Calculated properties

Q: What does HSE06 on r2SCAN geometries give for an In atom (bonded to 6 O; 3.80 Å from the defect) at an O vacancy with one H 5.5 Å away (charge +1; as H on metal; the missing O was bonded to 1 In and 2 Ga; the metals nearest to the vacant site are Ga at 1.8 Å, Ga at 2.1 Å, In at 2.3 Å, Ga at 2.8 Å and Ga at 3.3 Å) in a-In–Ga–Zn–O with cation ratio In:Ga:Zn = 2:3:1 (remark: such values missed their lab check, which had only other elements; a learned potential made the glass)?
A: The ¹¹⁵In nuclear quadrupole coupling constant (C_Q) is 96 MHz.

Task: estimate the TASK on r2SCAN geometries result for cubic BN (F-43m) with O on 1.56% of the N sites (1.3×10²¹ cm⁻³) (periodic array of neutral dopants, at the undoped r2SCAN lattice, no spin-orbit coupling) (remark: the same calculation in HSE06 missed its lab check).
Answer: rigid-band electron optical effective mass of the undoped host at equal carrier density 0.397 m0 and unscreened plasmon energy of the undoped host at matched electron density in the rigid-band approximation (RBA) 2.15 eV

Q: What does optB86b-vdW on r2SCAN geometries give for Sc diffusing by the vacancy mechanism in RuTi in Pm-3m, #221 (Ti sublattice, paired with V_Ti, rich limits at the elemental references or the onset of spontaneous vacancy formation, other compounds not considered) (remark: the same calculation in r2SCAN missed its lab check; an upper bound; diffusion in real samples may be far faster)?
A: The Q with thermal equilibrium vacancies (Ru-rich limit) is 4.53 eV and the Q with thermal equilibrium vacancies (Ti-rich limit) is 6.06 eV.

Task: estimate the LAK on r2SCAN geometries result for an In atom (bonded to 6 O at 2.08 to 2.47 Å) in a-In–Ga–Zn–O with cation ratio In:Ga:Zn = 3:2:1 (sample 7, generated by quenching, no defect introduced) (remark: such values missed their lab check, which had only other elements; a learned potential made the glass).
Answer: ¹¹⁵In nuclear quadrupole coupling constant (C_Q) 226 MHz

Task: estimate the r2SCAN result for an O atom (bonded to 4 In; 2.96 Å from the defect) at interstitial H (charge +1; as a hydroxyl; nearest metals In at 2.6 Å, In at 2.6 Å, In at 2.6 Å, In at 2.7 Å and In at 2.8 Å) in amorphous In2O3 (remark: such values missed their lab check; a learned potential made the glass).
Answer: electric quadrupole coupling constant C_Q of the O-17 nucleus 2.23 MHz and asymmetry parameter η of the electric field gradient tensor 0.67

Q: What does r2SCAN give for the Ni-P pair (Ni on Cu's site and P on Cu's site) in Cu in Fm-3m (108-site supercell, 2.29 Å apart, on lattice sites 2.53 Å apart, sharing 4 host neighbours)?
A: The local magnetic moment on Ni is 0.00 μ_B and the local magnetic moment on P is 0.00 μ_B.

Q: What does HSE06 on r2SCAN geometries give for an O atom (bonded to 3 In and 1 Zn; to 2 In and 1 Zn without the defect; 2.60 Å from the defect) at an O vacancy holding one H (charge +1; as H on metal; the missing O was bonded to 3 In and 1 Zn; nearest metals Zn at 2.0 Å, In at 2.1 Å, In at 2.2 Å, In at 2.8 Å and In at 3.5 Å) in amorphous In-Zn-O with In:Zn = 2:1 (remark: such values missed their lab check; a learned potential made the glass)?
A: The electric quadrupole coupling constant C_Q of the O-17 nucleus is 3.30 MHz.

Task: estimate the r2SCAN ΔSCF on r2SCAN+rVV10 geometries result for a Cl atom (bonded to Cl, and to Ga of the surface) of intact adsorbed Cl2 on bare, unpassivated (10-10) GaN (areal coverage of 1.01 per square nanometer) (remark: not checked against measurements; at best metastable, as a reacted form is lower; less sure, as electrons probably drifted into a level that the hole pulls down).
Answer: Cl 2p3/2 core-level shift with respect to Cl bound to another Cl in gaseous Cl2 -3.21 eV and final-state contribution to the Cl 2p3/2 core-level shift relative to Cl bonded to Cl in gas-phase Cl2 -3.05 eV

Task: estimate the PBEsol result for the band of the skeletal bend at CH bonded to two C and Hf (mixed with the bend of CH bonded to two C and Hf; the highest in wavenumber of 3 such; 2 modes per cell) at the reacting site after the step Si-H* + Hf(MeCp)2Me(OMe) → Si-Hf(MeCp)2(OMe)* + CH4 on H–Si(100)(2×1) with one Si–H bond per dimer atom (cell area 1.2 nm²) (remark: not checked against measurements; the product may have lower forms).
Answer: absolute IR intensity A per cell (E-field perpendicular to the surface) 6.3 km/mol

Task: estimate the PBEsol result for Ga-substituted Σ7 (321)[-111] symmetric tilt GB of fcc Al (GB coverage: 1 Ga/(0.30 nm²), loading: tension along the GB normal, T: 0 K, lateral lattice: fixed, bicrystal: 52 sites, min. width: 4.9 Å, GB spacing: 14 Å) (remark: not checked against measurements; a rearranged structure's, as it gave way in part first, so it may depend much on the loading steps; usually a few % past an instability).
Answer: ideal tensile strength (maximum normal stress) 9.2 GPa

Task: estimate the r2SCAN on HSE06 geometries result for Ir on the Si site in β-Si3N4 (charge -2, spin 1/2, about C1 symmetry, nucleus: Ir with 5 N at 2.01 to 2.43 Å, part of the defect and with the most spin) (remark: transition-metal guests' couplings missed their lab check; the ground state is unsure; the orbital term is left out, and may be large; the isotropic part lacks core polarization; in a test radical the isotropic part was over 25% off the all-electron value).
Answer: anisotropic ¹⁹³Ir hyperfine constant b (A∥ = a + 2b) 23.5 MHz

Task: estimate the r2SCAN+rVV10//rev-vdW-DF2 result for CCCHC(C)O adsorbed on Al/Cu-terminated η2-CuAl(001) (axes b < c < a) (remark: the same calculation in rev-vdW-DF2 missed its lab check; the surface itself rearranges).
Answer: formation energy referenced to gas-phase CH4, H2O and H2 8.25 eV

Q: What does r2SCAN give for an extra Co atom in amorphous Nb2O5 (charge +2, mean over cells' lowest sites) (remark: this method missed its lab check; a learned potential made the glass)?
A: The shortest interatomic distance from Co is 1.97 Å.

Q: What does PBEsol give for rock salt GaN with Be on 8.33% of the cation sites and Sn on 8.33% of the cation sites (stress-free, one quasi-random Ga40Be4Sn4N48 cell) (remark: the same calculation in r2SCAN+rVV10 missed its lab check)?
A: The relative energy with respect to the wurtzite phase is 772.0 meV per formula unit.

Task: estimate the binary-encounter-Bethe (BEB) theory on G0W0 levels//ωB97X-D3(BJ) result for gaseous iPrCpH (name: 1-isopropylcyclopentadiene) (remark: not checked against measurements).
Answer: electron-impact total ionization cross section (TICS) at 10 eV 0.389 Å², electron-impact total ionization cross section (TICS) at 12 eV 0.999 Å², electron-impact total ionization cross section (TICS) at 15 eV 3.16 Å², electron-impact total ionization cross section (TICS) at 20 eV 7.85 Å², electron-impact total ionization cross section (TICS) at 30 eV 14.7 Å² and electron-impact total ionization cross section (TICS) at 50 eV 20.2 Å²

Q: What does r2SCAN give for a Ge dangling bond (backed by two Si and one Ge) with added F near the interface of SiO2 on relaxed Si0.5Ge0.5(001) (1.4 Å into the Si0.5Ge0.5 from interface 1) (remark: one site in one model; the site was built around H, so may be tight; a lower structure may be missing; not checked against measurements)?
A: The dissociation energy for release of a free F atom, defect charge q = 0 in both initial and final states is 4.71 eV, the binding energy (BE) relative to gas-phase atomic F (EF − E_VBM = 0 in Si0.5Ge0.5, positive means bound) is 4.71 eV, the fluorine binding energy referenced to the isolated atom (Fermi energy at the center of the Si0.5Ge0.5 bandgap, positive if favorable) is 4.71 eV and the E_bind(F) (isolated-atom reference, exothermic positive, EF = E_CBM of Si0.5Ge0.5) is 4.49 eV.

Task: estimate the r2SCAN result for polar orthorhombic (Pca21) Hf0.5Zr0.5O2 with Y on 12.5% of the cation sites and compensating vacancies on 3.12% of the O sites ((111) film at +2% biaxial strain, one quasi-random Hf14Zr14Y4O62 cell, lowest unconstrained path found for polarization reversal in 32 formula units) (remark: not checked against measurements; the polar phase is strongly distorted).
Answer: switching barrier Eb 46.8 meV per formula unit

Q: What does r2SCAN on HSE06 geometries give for a complex of Y on the Zr site and a H interstitial in ZrSiO4 in I41/amd, #141 (charge -1, spin 1/2, about C1 symmetry, nucleus: O with 1 Si at 1.61 Å and 2 Zr at 2.20 to 2.22 Å, 2.22 Å from the atom with the most spin) (remark: this charge is never the stable one; in a test radical the isotropic part was over 25% off the all-electron value)?
A: The ¹⁷O A_iso is 2.44 MHz and the ¹⁷O anisotropic hfi parameter (A∥ − a)/2 is -0.91 MHz.

Q: What does PBE0-D3(BJ)//ωB97X-D3(BJ) give for the gas-phase dissociation Se(NHMe)(NEtMe) → Se(NEtMe) + NHMe (remark: not checked against measurements)?
A: The D_0 is 1.92 eV.

Task: estimate the DD-PBE0 on HSE06 geometries result for a complex of C on the B site and a vacant N site in h-BN in P63/mmc, #194 (at the measured lattice, charge -1, spin 1/2, about C1 symmetry, nucleus: B with 3 N at 1.42 to 1.47 Å, 2.42 Å from the atom with the most spin) (remark: this charge is never the stable one).
Answer: ¹¹B isotropic HFCC 0.55 MHz, ¹¹B anisotropic hyperfine constant b (A∥ = a + 2b) 1.63 MHz, ¹¹B quadrupolar coupling constant CQ 3.70 MHz and local spin population from Voronoi analysis 0.029 electrons

Task: estimate the G0W0@ωB97X-D3(BJ)//ωB97X-D3(BJ) result for gaseous Ta(OEt)5 (name: pentaethoxotantalum) (remark: not checked against measurements).
Answer: ionization energy of occupied level 1, counted from the highest, degenerate levels grouped 9.9 eV, ionization energy of occupied level 2, counted from the highest, degenerate levels grouped 10.2 eV, ionization energy of occupied level 3, counted from the highest, degenerate levels grouped 10.7 eV, ionization energy of occupied level 4, counted from the highest, degenerate levels grouped 11.3 eV, ionization energy of occupied level 5, counted from the highest, degenerate levels grouped 11.3 eV and ionization energy of occupied level 6, counted from the highest, degenerate levels grouped 13.0 eV

Task: estimate the harmonic transition-state theory on RPBE//rev-vdW-DF2 result for the reaction Ir(CH2CHCHCH2)(Cp)* → Ir(Cp)* + CH2CHCHCH2* on Ir(111) precovered with 7.4 O per nm² (surface cell area 1.61 nm²) (remark: DFT didn't follow the whole path; may be too fast, as any rise to the separated fragments isn't counted; the reactant is unbound in this method, so this means little).
Answer: log10 of the forward rate constant in s⁻¹ at 200 °C 2.3, log10 of the forward rate constant in s⁻¹ at 300 °C 4.3 and log10 of the forward rate constant in s⁻¹ at 400 °C 5.7

Q: What does HISS give for a complex of Ca on the Hf site and a vacant O site in baddeleyite-type HfO2 (O site with Hf coordination number 3 and average bond distance 2.08 Å, supercell moment 0 μB for charge +2, 1 μB for charge +1, metastable atomic arrangement for charge +1) (remark: one charge is never the lowest (negative U); such barriers missed their lab check, and real ones can be far lower)?
A: The Marcus-theory energy barrier to electron capture, initial charge +2 is 0.12 eV.

Q: What does PBEsol (partly with r2SCAN force constants) + T-matrix and Boltzmann transport give for a Cu interstitial in α-Al2O3 in R-3c, #167 (q = +2, spin 1/2, defects at 1×10²⁶ m⁻³, phonon-electron scattering omitted, mean over crystal directions) (remark: the same calculation in r2SCAN missed its lab check on dopants that give free carriers; the defect's scattering is probably a little low; leaves out scattering by the defect's spin or reorientation; sensitive to a small gap between the defect's levels)?
A: The lattice thermal conductivity κL at 300 K with the defect modeled as a massless force-constant perturbation is 26.7 W m⁻¹ K⁻¹.